Within transition-state theory on rev-vdW-DF2//r2SCAN+rVV10, the reaction O-H* + MoCl5 → O-MoCl4* + HCl at a full inhibitor layer of ethanol (bound by EtOH + OH* → C2H5O* + H2O; 5.9 per nm²), less one molecule per cell, on non-crystalline HfO₂ with 6.7 surface OH groups per square nanometer (1.19 nm² periodic slab, gas held at 10 Pa) (remark: not checked against measurements; from a constrained structure, not a true saddle; one patch of a glass that a learned potential made; with estimated vibrations) is found to have a log10 of the reactive sticking coefficient at 400 °C of -5.7.

Within HSE06-D3(BJ)//r2SCAN+rVV10, the reaction N-H* + SiHCl3 → N-SiHCl2* + HCl on a-Si₂N₂O (NH₂: 1.7 nm⁻², OH: 3.4 nm⁻², NH: 3.4 nm⁻²) (surface cell area 1.18 nm²) (remark: r2SCAN+rVV10 missed its lab check on barriers; its edge-sharing tetrahedra may be unusually reactive; one patch of a glass that a learned potential made; the slab has a lower form) is found to have a transition-state energy relative to the separated reactants of -0.10 eV.

The reaction Ru(tmm)(CO)3 → Ru(tmm)(CO)2* + CO* (Ru(tmm)(CO)3 = tricarbonyl(trimethylenemethane)ruthenium) on clean W(110) (surface cell area 1.13 nm²) was studied in r2SCAN+rVV10, where its partial charge of the reacting Ru atom at the transition state from Bader analysis equals 0.36 e and its partial charge of the reacting C atom at the transition state from Bader analysis equals 0.03 e.

Within optB88-vdW//rev-vdW-DF2, Ti(NH)Br₃(ads) → TiNBr₃(ads) + H(ads) on TiN(100) with mixed N/Ti termination (remark: this method puts whole depositions too far uphill) is found to have a ΔrE for separately adsorbed species of 0.91 eV.